NiCuScGe2 (space group I-4m2, #119); MACE-MPA-0 (machine-learned potential); polycrystalline shear modulus in the Voigt-Reuss-Hill approximation 46.34 GPa; modulus of elasticity (Hill average) 123.0 GPa; C11 154.9 GPa; C12 87.51 GPa; C13 97.93 GPa; C33 210.5 GPa
Nb4HfSe7Te3 (space group P3m1, #156); OFR2; density of states within about 0.4 eV of the Fermi energy 0.514 states/eV per atom
Ni2MnSc2 (space group Immm, #71); BEEF-vdW (remark: not the ground state); volume per atom 16.3 Å3/atom
IrCsF6 (space group R-3m, #166), ε_[0001] = +1.5%, uniaxial; PBEsol+SOC; maximum local spin moment 0.692 μ_B; maximum on-site orbital magnetic moment (absolute value) 0.268 μ_B
IrCo4Ni3 (space group P3m1); GGA-PBEsol; ΔEf 0.06 eV/atom
W3VSe7Te (space group P3m1, #156); rVV10; K0 48 GPa
ZrTiCoIn (space group P4mm); GGA-PBEsol; volume per atom 17.0 Å3/atom
α-PbO2-type GeO2, biaxial ε∥ = -1%, (010) plane; GGA-PBEsol; energy difference ΔE with respect to the unstrained lattice 2.851 meV/atom; average of the two in-plane principal stresses (tension taken as positive) -4.575 GPa
V3Ti2N5 (space group P-6m2, #187); GGA-PBEsol; magnetization M 0.03 μ_B/atom
HfZr2Ni4Ge2Si2 (space group Immm); GGA-PBEsol; wavenumber of the lowest-lying optical phonon at the Brillouin zone centre (negative if imaginary) 93.42 cm-1
Co6Mn5Ge (space group Immm, #71), ε_[001] = +2%, uniaxial; GGA-PBEsol; cell parameter a 3.975 Å; b-axis lattice constant 5.585 Å; unit cell dimension c 12.19 Å; density ρ 8.599 g/cc; mean distance to the closest neighbouring atom 2.427 Å; shortest bond length from Co to its first coordination sphere 2.422 Å
HfSn2 (space group Cmcm); SevenNet-0 (machine-learned potential); volume per atom 23.1 Å3/atom